{"compound": "hydroxylated wurtzite ZnO(0001), with 5.6 bridging OH per nm²", "system": "C atom (in C2H7OSn; bonded to 3 H and Sn; one of 2 alike) of the adsorbed product of the step O-SnMe3* + H2O → O-SnMe2(OH)* + CH4 (earlier: SnMe4 binds at O-H and loses Me as CH4), coverage 0.92 per nm²", "method": "PBEsol ΔSCF on r2SCAN+rVV10 geometries", "remark": "not checked against measurements; the slab has an unscreened polarization field; the product may have lower forms", "core-level C 1s binding-energy shift (relative to C bonded to 3 H and Sn in gaseous SnMe4) [eV]": -1.68}
{"compound": "bare GaN(10-10)", "system": "C atom (bonded to 3 H and C) of intact adsorbed Pt(MeCp)Me3, coverage 1.01 per nm²", "method": "HSE06 ΔSCF on r2SCAN+rVV10 geometries", "remark": "not checked against measurements; partly dissociated, with a bond stretched by over 18%; at best metastable, as a reacted form is lower", "core-level C 1s binding-energy shift (relative to C bonded to 3 H and C in gaseous Pt(MeCp)Me3) [eV]": -0.73}